Hf6CoPd2 (Amm2), (010) surface, 6.9 Å film / PET-OMat-S (machine-learned potential) / surface formation energy: 1.4 J m⁻²
Ta4Mo3 (R3m), (11-20) surface, 4.5 Å film / HSE06 (remark: doubtful: it includes the strain energy of another functional's geometry) / surface formation energy: 2.9 J m⁻²
AsBaF (Cmcm), (001) facet, 10.8 Å thick film / LDA (remark: doubtful: it includes the strain energy of another functional's geometry) / surface formation energy: 0.5 J m⁻²
Nb2Mo3 (R-3m), (11-20) surface, 9.0 Å film / r²SCAN / surface formation energy: 2.8 J m⁻²
AgMgRbTe2 (I-4m2), (100) facet, 11.2 Å thick film / GGA-PBEsol / surface formation energy: 0.5 J m⁻²
TiW2 (I4/mmm), (110) facet, 11.1 Å thick film / HSE06 (remark: doubtful: it includes the strain energy of another functional's geometry) / surface formation energy: 2.9 J m⁻²
CoGe3La (I4mm), (100) facet, 6.5 Å thick film / GGA-PBEsol / surface formation energy: 1.2 J m⁻²
C4NbTa2Ti (I-4m2), (100) facet, 4.4 Å thick film / PET-OMat-S (machine-learned potential) / surface formation energy: 1.5 J m⁻²
CsLuTe2 (P63/mmc), (11-20) facet, 6.6 Å thick film / r²SCAN / surface formation energy: 0.4 J m⁻²
K4O4Th (C2/m), (010) facet, 7.5 Å thick film / r²SCAN / surface formation energy: 0.6 J m⁻²
Pt2TiZn2 (C2/m), (001) facet, 8.8 Å thick film / PET-OMat-S (machine-learned potential) / surface formation energy: 1.3 J m⁻²
Cu3Au-type Pt3Ti, (311) facet, 4.7 Å thick film / r2SCAN+SOC (remark: doubtful: it includes the strain energy of another functional's geometry) / surface formation energy: 2.2 J m⁻²
Mo5Nb2Ta (I4/mmm), (100) facet, 6.7 Å thick film / rMS-RPBEl (remark: doubtful: it includes the strain energy of another functional's geometry) / surface formation energy: 2.9 J m⁻²
O6Os2Sr (P-31m), (10-11) facet, 6.8 Å thick film / vdW-DF3-opt2 (remark: doubtful: it includes the strain energy of another functional's geometry) / surface formation energy: 0.9 J m⁻²
MgSc2Zn (P4mm), (110) surface, 8.9 Å film / r²SCAN / surface formation energy: 1.1 J m⁻²
NbPd3Zn2 (P4/mmm), (110) facet, 6.0 Å thick film / r2SCAN+rVV10 / surface formation energy: 2.1 J m⁻²
plutonium monosilicide (Pnma), (001) facet, 8.4 Å thick film / r²SCAN (remark: doubtful: it includes the strain energy of another functional's geometry) / surface formation energy: 1.4 J m⁻²
PdCuZnAl (P4mm), (110) surface, 8.6 Å film / GGA-PBEsol / surface formation energy: 1.3 J m⁻²
GaIn4PSb4 (Cm), (010) facet, 8.9 Å thick film / PET-OMat-S+D3(BJ) (machine-learned potential) / surface formation energy: 0.6 J m⁻²
rubidium hexachlorotellurate (I4/m), (101) facet, 17.7 Å thick film / mBEEF (remark: doubtful: it includes the strain energy of another functional's geometry) / surface formation energy: 0.1 J m⁻²
Fe3MnNi3Pt (P4mm), (110) facet, 3.7 Å thick film / GGA-PBEsol / surface formation energy: 2.5 J m⁻²
CoSbSc4 (C2/c), (110) facet, 12.8 Å thick film / SCAN+rVV10 (remark: doubtful: it includes the strain energy of another functional's geometry) / surface formation energy: 1.1 J m⁻²
MgPt2Si2Y (P-3m1), (11-20) facet, 6.3 Å thick film / HSE06 (remark: doubtful: it includes the strain energy of another functional's geometry) / surface formation energy: 1.6 J m⁻²
MoPt4 (I4/mmm), (110) surface, 5.8 Å film / GGA-PBEsol / surface formation energy: 2.6 J m⁻²